Computed values

CrVO4-type gallium orthophosphate by Boltzmann equation in the hybrid HSE06 => HSE06 coherence fraction κC/(κP + κC) at 300 K 4.72 %, ratio of largest to smallest principal lattice thermal conductivity at 300 K from the phonon Boltzmann equation at the HSE06 level 1.53, lowest directional lattice thermal conductivity at 300 K from the Boltzmann transport equation with HSE06 5.21 W/m-K, HSE06 average phonon linewidth-to-frequency ratio at 300 K 2.7 %, mean phonon thermal conductivity at 300 K from Boltzmann transport with the HSE06 hybrid functional 7.00 W/m-K
chalcopyrite magnesium silicon arsenide (space group I-42d) by Boltzmann equation in the hybrid HSE06 => HSE06 coherence fraction κC/(κP + κC) at 300 K 0.63 %, ratio of largest to smallest principal lattice thermal conductivity at 300 K from the phonon Boltzmann equation at the HSE06 level 1.00, lowest directional lattice thermal conductivity at 300 K from the Boltzmann transport equation with HSE06 19.91 W/m-K, HSE06 average phonon linewidth-to-frequency ratio at 300 K 0.5 %, mean phonon thermal conductivity at 300 K from Boltzmann transport with the HSE06 hybrid functional 19.93 W/m-K
BaCu2O2 (space group I41/amd) by Boltzmann equation in the hybrid HSE06 => HSE06 coherence fraction κC/(κP + κC) at 300 K 13.1 %, ratio of largest to smallest principal lattice thermal conductivity at 300 K from the phonon Boltzmann equation at the HSE06 level 1.54, lowest directional lattice thermal conductivity at 300 K from the Boltzmann transport equation with HSE06 1.81 W/m-K, HSE06 average phonon linewidth-to-frequency ratio at 300 K 5.0 %, mean phonon thermal conductivity at 300 K from Boltzmann transport with the HSE06 hybrid functional 2.46 W/m-K
In2AgAsS2 (space group I-4m2) by Boltzmann equation in the hybrid HSE06 => HSE06 coherence fraction κC/(κP + κC) at 300 K 2.96 %, ratio of largest to smallest principal lattice thermal conductivity at 300 K from the phonon Boltzmann equation at the HSE06 level 2.05, lowest directional lattice thermal conductivity at 300 K from the Boltzmann transport equation with HSE06 1.58 W/m-K, HSE06 average phonon linewidth-to-frequency ratio at 300 K 2.4 %, mean phonon thermal conductivity at 300 K from Boltzmann transport with the HSE06 hybrid functional 2.68 W/m-K
AgLaTe2 (space group P3m1) by Boltzmann equation in the hybrid HSE06 => HSE06 coherence fraction κC/(κP + κC) at 300 K 6.18 %, ratio of largest to smallest principal lattice thermal conductivity at 300 K from the phonon Boltzmann equation at the HSE06 level 1.77, lowest directional lattice thermal conductivity at 300 K from the Boltzmann transport equation with HSE06 0.89 W/m-K, HSE06 average phonon linewidth-to-frequency ratio at 300 K 4.4 %, mean phonon thermal conductivity at 300 K from Boltzmann transport with the HSE06 hybrid functional 1.35 W/m-K
Na2GeO3 (space group Cmc21) by Boltzmann equation in the hybrid HSE06 => HSE06 coherence fraction κC/(κP + κC) at 300 K 8.85 %, ratio of largest to smallest principal lattice thermal conductivity at 300 K from the phonon Boltzmann equation at the HSE06 level 1.27, lowest directional lattice thermal conductivity at 300 K from the Boltzmann transport equation with HSE06 4.06 W/m-K, HSE06 average phonon linewidth-to-frequency ratio at 300 K 3.0 %, mean phonon thermal conductivity at 300 K from Boltzmann transport with the HSE06 hybrid functional 4.49 W/m-K
LiLaTiO4 (space group P4/nmm) by Boltzmann equation in the hybrid HSE06 => HSE06 coherence fraction κC/(κP + κC) at 300 K 12.31 %, ratio of largest to smallest principal lattice thermal conductivity at 300 K from the phonon Boltzmann equation at the HSE06 level 1.64, lowest directional lattice thermal conductivity at 300 K from the Boltzmann transport equation with HSE06 4.21 W/m-K, HSE06 average phonon linewidth-to-frequency ratio at 300 K 2.8 %, mean phonon thermal conductivity at 300 K from Boltzmann transport with the HSE06 hybrid functional 6.02 W/m-K
scheelite strontium tungstate (space group I41/a) by Boltzmann equation in the hybrid HSE06 => HSE06 coherence fraction κC/(κP + κC) at 300 K 9.68 %, ratio of largest to smallest principal lattice thermal conductivity at 300 K from the phonon Boltzmann equation at the HSE06 level 1.03, lowest directional lattice thermal conductivity at 300 K from the Boltzmann transport equation with HSE06 2.51 W/m-K, HSE06 average phonon linewidth-to-frequency ratio at 300 K 2.4 %, mean phonon thermal conductivity at 300 K from Boltzmann transport with the HSE06 hybrid functional 2.57 W/m-K [experiment: thermal conductivity 3 W/(m K) (single crystal, 298 K)]
CaGeP2O8 (space group C2/c) by Boltzmann equation in the hybrid HSE06 => HSE06 coherence fraction κC/(κP + κC) at 300 K 13.6 %, ratio of largest to smallest principal lattice thermal conductivity at 300 K from the phonon Boltzmann equation at the HSE06 level 2.25, lowest directional lattice thermal conductivity at 300 K from the Boltzmann transport equation with HSE06 2.14 W/m-K, HSE06 average phonon linewidth-to-frequency ratio at 300 K 2.4 %, mean phonon thermal conductivity at 300 K from Boltzmann transport with the HSE06 hybrid functional 3.42 W/m-K
Sr3BO3As (space group P63/mmc) by Boltzmann equation in the hybrid HSE06 => HSE06 coherence fraction κC/(κP + κC) at 300 K 6.49 %, ratio of largest to smallest principal lattice thermal conductivity at 300 K from the phonon Boltzmann equation at the HSE06 level 1.16, lowest directional lattice thermal conductivity at 300 K from the Boltzmann transport equation with HSE06 2.26 W/m-K, HSE06 average phonon linewidth-to-frequency ratio at 300 K 2.4 %, mean phonon thermal conductivity at 300 K from Boltzmann transport with the HSE06 hybrid functional 2.50 W/m-K
MgZrB2O6 (space group R-3) by Boltzmann equation in the hybrid HSE06 => HSE06 coherence fraction κC/(κP + κC) at 300 K 3.46 %, ratio of largest to smallest principal lattice thermal conductivity at 300 K from the phonon Boltzmann equation at the HSE06 level 1.36, lowest directional lattice thermal conductivity at 300 K from the Boltzmann transport equation with HSE06 7.02 W/m-K, HSE06 average phonon linewidth-to-frequency ratio at 300 K 1.3 %, mean phonon thermal conductivity at 300 K from Boltzmann transport with the HSE06 hybrid functional 8.72 W/m-K
ErZnAsO (space group P4/nmm) by Boltzmann equation in the hybrid HSE06 => HSE06 coherence fraction κC/(κP + κC) at 300 K 2.47 %, ratio of largest to smallest principal lattice thermal conductivity at 300 K from the phonon Boltzmann equation at the HSE06 level 2.87, lowest directional lattice thermal conductivity at 300 K from the Boltzmann transport equation with HSE06 2.42 W/m-K, HSE06 average phonon linewidth-to-frequency ratio at 300 K 2.4 %, mean phonon thermal conductivity at 300 K from Boltzmann transport with the HSE06 hybrid functional 5.44 W/m-K